Mg₂ZnCd₃Se₄Te₂ (space group Cm, #8) by PET-OMAD-S (machine-learned potential) → isotropic shear modulus μ (Hill approximation) 14.40 GPa, polycrystalline Young's modulus (Hill) 39.10 GPa, highest zone-center phonon frequency of the computed cell 301.3 cm⁻¹, alloy formation enthalpy from the P3m1 parent compounds MgZn₂Se₂Te and MgCd₂Se₂Te 6.124 meV/atom, νH 0.357, speed of sound (longitudinal, polycrystalline) 3.621 km/s
CaZrIr₂ (space group P4/mmm, #123) by SOGGA → isotropic shear modulus μ (Hill approximation) 59.00 GPa, polycrystalline Young's modulus (Hill) 154.3 GPa, C11 208.7 GPa, C12 94.44 GPa, C13 103.7 GPa, C33 182.3 GPa
La₃YPd₄O₁₀ (space group Pm, #6) by PBEsol → isotropic shear modulus μ (Hill approximation) 55.08 GPa, polycrystalline Young's modulus (Hill) 146.9 GPa, highest zone-center phonon frequency of the computed cell 579.9 cm⁻¹, alloy formation enthalpy from the P42/m parent compounds La₂Pd₂O₅ and Y₂Pd₂O₅ 4.771 meV/atom, νH 0.334, speed of sound (longitudinal, polycrystalline) 5.406 km/s
L12-ordered AgCu₃ by LDA → isotropic shear modulus μ (Hill approximation) 55.30 GPa, polycrystalline Young's modulus (Hill) 149.9 GPa, C11 212.2 GPa, C12 152.8 GPa, C44 83.76 GPa, νH 0.355
CaH₂CdO₂Cl₂ (space group P3m1, #156) by PBEsol → isotropic shear modulus μ (Hill approximation) 16.41 GPa, polycrystalline Young's modulus (Hill) 43.74 GPa, C11 89.18 GPa, C12 43.50 GPa, C13 30.12 GPa
InAl₂Ga₃N₆ (space group P1, #1) by PET-OMAD-S (machine-learned potential) → isotropic shear modulus μ (Hill approximation) 93.29 GPa, polycrystalline Young's modulus (Hill) 237.8 GPa, highest zone-center phonon frequency of the computed cell 717.7 cm⁻¹, alloy formation enthalpy from the P31m parent compounds InGa₅N₆ and InAl₅N₆ -2.506 meV/atom, νH 0.275, Vickers hardness predicted by an empirical model 14.09 GPa
β-cristobalite SiO2 (space group I-42d) by r2SCAN → isotropic shear modulus μ (Hill approximation) 32.63 GPa, polycrystalline Young's modulus (Hill) 67.47 GPa, C11 89.21 GPa, C12 -43.93 GPa, C13 14.47 GPa, C33 89.19 GPa [experimental value: SiO2 (amorphous): Young's modulus = 70 GPa (bulk); SiO2 (amorphous, vitreous): shear modulus = 31 GPa (298 K)]
ordered CsK₀.₅Rb₀.₅AgSb (space group Pm, #6) by PET-OMAD-S (machine-learned potential) → isotropic shear modulus μ (Hill approximation) 8.62 GPa, polycrystalline Young's modulus (Hill) 21.76 GPa, highest zone-center phonon frequency of the computed cell 189.2 cm⁻¹, alloy formation enthalpy from the Ama2 parent compounds CsRbAgSb and CsKAgSb 0.256 meV/atom, νH 0.262, speed of sound (longitudinal, polycrystalline) 2.390 km/s
Sr₂HfS₄ (space group I4/mmm, #139) by MACE-MPA-0 (machine-learned potential) → isotropic shear modulus μ (Hill approximation) 30.76 GPa, polycrystalline Young's modulus (Hill) 79.74 GPa, C11 127.0 GPa, C12 26.23 GPa, C13 38.05 GPa, C33 128.7 GPa
In₅AlAs₃Bi₃ (space group P3m1, #156) by PET-MAD-S 1.6 (machine-learned potential) → isotropic shear modulus μ (Hill approximation) 21.37 GPa, polycrystalline Young's modulus (Hill) 55.36 GPa, C11 76.44 GPa, C12 30.76 GPa, C13 26.76 GPa, C33 83.93 GPa
PrIrPt (space group Imma, #74) by SevenNet-l3i5 (machine-learned potential) → isotropic shear modulus μ (Hill approximation) 48.55 GPa, polycrystalline Young's modulus (Hill) 132.5 GPa, νH 0.365, speed of sound (longitudinal, polycrystalline) 3.909 km/s, vt (polycrystal) 1.804 km/s, Debye characteristic temperature from elastic data 224.4 K
La2NdYPd4 (space group Cm) by PET-OMat-S (machine-learned potential) → isotropic shear modulus μ (Hill approximation) 17.73 GPa, polycrystalline Young's modulus (Hill) 49.01 GPa, highest zone-center phonon frequency of the computed cell 136.5 cm⁻¹, νH 0.382, speed of sound (longitudinal, polycrystalline) 3.433 km/s, vt (polycrystal) 1.501 km/s